Calculated properties

a calculation of the electrons' pair interaction (RPA screening on LDA's bands) run on Ho2Ni3B6 (space group Cmmm) finished: Fermi-surface-averaged screened Coulomb interaction μ = 0.39